Calculated properties

tetragonal (P42/nmc) HfO2 with uncompensated vacancies on 6.25% of the O sites, stress-free, Hf32O60 cell; GGA-PBEsol (remark: the same calculation in r2SCAN+rVV10 missed its lab check; the tetragonal cell is distorted, and is tetragonal only on average); energy relative to the polar Pca21 phase: 52.1 meV per formula unit
monoclinic (P21/c) Hf0.5Zr0.5O2 with Ge on 3.12% of the cation sites and uncompensated vacancies on 1.56% of the O sites, stress-free, one quasi-random Zr16Hf15GeO63 cell; r2SCAN meta-GGA (remark: not checked against measurements); energy relative to the polar Pca21 phase: -42.8 meV per formula unit
P21/c Hf0.5Zr0.5O2 with 6.25% of the cations replaced by La, charge-balanced by O vacancies at 1.56% site concentration, stress-free, one quasi-random Hf15Zr15La2O63 cell; r2SCAN meta-GGA (remark: not checked against measurements); energy relative to the polar Pca21 phase: -26.1 meV per formula unit
tetragonal P42/nmc HfO2 with Al substituting 18.8% of the cation sites and charge-compensating vacancies on 4.69% of the O sites, stress-free, one quasi-random Hf26Al6O61 cell; r2SCAN meta-GGA (remark: the same calculation in r2SCAN+rVV10 missed its lab check; the polar phase is strongly distorted; the tetragonal cell is distorted, and is tetragonal only on average); energy relative to the polar Pca21 phase: -75.1 meV per formula unit
antipolar orthorhombic (Pbca) Hf0.5Zr0.5O2 with C on 6.25% of the cation sites, stress-free, one quasi-random Hf15Zr15C2O64 cell; r2SCAN meta-GGA (remark: not checked against measurements); energy relative to the polar Pca21 phase: -6.0 meV per formula unit
antipolar orthorhombic (Pbca) ZrO2 with Ba on 9.38% of the cation sites and compensating vacancies on 4.69% of the O sites, stress-free, one quasi-random Zr29Ba3O61 cell; HSE06 on r2SCAN+rVV10 geometries (remark: not checked against measurements; the polar phase is strongly distorted); energy relative to the polar Pca21 phase: 1.3 meV per formula unit
tetragonal P42/nmc Hf0.5Zr0.5O2 with Ce substituting 25% of the cations, stress-free, one quasi-random Hf12Zr12Ce8O64 cell; r2SCAN meta-GGA (remark: the same calculation in r2SCAN+rVV10 missed its lab check; the tetragonal cell has distorted in this method); energy relative to the polar Pca21 phase: 4.6 meV per formula unit
non-polar orthorhombic (Pbcn) HfO2 with Zr on 25% of the cation sites, with the dopants filling adjacent cation planes in turn, normal to the polar phase's c axis, stress-free, Hf24Zr8O64 cell; HSE06 on r2SCAN+rVV10 geometries (remark: not checked against measurements); energy relative to the polar Pca21 phase: 7.3 meV per formula unit
tetragonal Hf0.5Zr0.5O2 in P42/nmc with Al at 3.12% and Y at 3.12% of the cation sites and O vacancies at 1.56% of the O sites for charge neutrality, stress-free, one quasi-random Hf15Zr15AlYO63 cell; r2SCAN+rVV10 (remark: this method missed its lab check); energy relative to the polar Pca21 phase: 12.6 meV per formula unit
antipolar orthorhombic (Pbca) HfO2 with Lu on 12.5% of the cation sites and Nb on 12.5% of the cation sites, stress-free, one quasi-random Hf24Lu4Nb4O64 cell; HSE06 on r2SCAN+rVV10 geometries (remark: not checked against measurements); energy relative to the polar Pca21 phase: -9.6 meV per formula unit
Ge:ZrO2 (monoclinic P21/c, 12.5% cation substitution, dopants clustered on adjacent sites), stress-free, Zr28Ge4O64 cell; DFT-LDA (remark: not checked against measurements; the monoclinic phase is strongly distorted); energy relative to the polar Pca21 phase: -11.9 meV per formula unit
Pbcn-phase Hf0.5Zr0.5O2 with Sn substituting 6.25% of the cations, stress-free, one quasi-random Hf15Zr15Sn2O64 cell; GGA-PBEsol (remark: not checked against measurements); energy relative to the polar Pca21 phase: 62.2 meV per formula unit
monoclinic P21/c phase of Hf0.5Zr0.5O2 with 6.25 cat.% Sc, a compensating O-vacancy site fraction of 1.56% and an uncompensated one of 3.12%, stress-free, one quasi-random Hf15Zr15Sc2O61 cell; r2SCAN+rVV10 (remark: not checked against measurements); energy relative to the polar Pca21 phase: -25.3 meV per formula unit
antipolar Pbca ZrO2 co-doped with 6.25% Y and 6.25% Ga on the cation sublattice and charge-compensated by 3.12% vacancies on the O sublattice, stress-free, one quasi-random Zr28Y2Ga2O62 cell; GGA-PBEsol (remark: not checked against measurements); energy relative to the polar Pca21 phase: 4.3 meV per formula unit
antipolar Pbca HfO2 co-doped with 6.25% Al and 3.12% Ti on the cation sublattice and charge-compensated by 1.56% vacancies on the O sublattice, stress-free, one quasi-random Hf29Al2TiO63 cell; GGA-PBEsol (remark: not checked against measurements); energy relative to the polar Pca21 phase: -7.0 meV per formula unit
tetragonal HfO2 in P42/nmc with La at 12.5% and Ti at 6.25% of the cation sites and O vacancies at 3.12% of the O sites for charge neutrality, stress-free, one quasi-random Hf26La4Ti2O62 cell; r2SCAN+rVV10 (remark: this method missed its lab check; the polar phase is strongly distorted; the tetragonal cell is distorted, and is tetragonal only on average); energy relative to the polar Pca21 phase: -21.3 meV per formula unit